Calculated properties

According to r²SCAN on HSE06 geometries, Ti incorporated on the Sn sublattice (Ti_Sn) in rutile SnO2 (charge +1, spin 1/2, about C2v symmetry, nucleus: Ti with 6 O at 1.85 to 2.21 Å, part of the defect, 2.21 Å from the atom with the most spin) (remark: not checked against measurements) has a C_Q(⁴⁷Ti) of -20.6 MHz.
According to harmonic transition-state theory on optB88-vdW//rev-vdW-DF2, Ir(111): SiHOC(CF3)(CHC(CF3)(O))* -> SiOC(CF3)(CHC(CF3)(O))* + H* (remark: the same calculation in rev-vdW-DF2 missed its lab check on barriers) has a log10 k_fwd (s⁻¹) at 200 °C of 9.3, a log10 k_fwd (s⁻¹) at 300 °C of 10.0, a log10 k_fwd (s⁻¹) at 400 °C of 10.5 and a log10 k_b (s⁻¹ per site, unit coverages) at 300 °C of 9.5.
According to ωB97X-D3(BJ), gaseous MgHCl (name: chlorohydridomagnesium) has an ω_harm (mode 1 of 4, numbered by increasing wavenumber) of 319 cm⁻¹, an ω_harm (mode 2 of 4, numbered by increasing wavenumber) of 321 cm⁻¹, an ω_harm (mode 3 of 4, numbered by increasing wavenumber) of 486 cm⁻¹ and an ω_harm (mode 4 of 4, numbered by increasing wavenumber) of 1692 cm⁻¹.
According to r²SCAN+rVV10, a tetragonal P4mm KNbO3(001) ferroelectric capacitor with Ag(001) electrodes under short-circuit boundary conditions (17 cation planes thick, ending in NbO2, fcc Ag strained to fit the film, abrupt single-domain model, polarity named as it started, planes counted from the interface that the polarization points away from) (remark: not checked against measurements; the film lost most of its polarization as it relaxed) has an out-of-plane polar cation–anion displacement in cation layer 13 of -0.12 Å, an out-of-plane polar cation–anion displacement in cation layer 14 of -0.10 Å, an out-of-plane polar cation–anion displacement in cation layer 15 of -0.19 Å, an out-of-plane polar cation–anion displacement in cation layer 16 of -0.14 Å and an out-of-plane polar cation–anion displacement in cation layer 17 of -0.23 Å.